Calculated properties

Crystal  Space group  System  Theory  Result
tetragonal ordered Ge0.5Si0.5O2  #113  (001) surface, 5.6 Å thick  r2SCAN+D3(BJ)  IP 8.39 eV
tetragonal hafnium titanium indium carbide (Hf2Ti4In2C)  #139  (101) surface, 14.7 Å thick  DFT-HSE06  computed bandgap energy 0.00 eV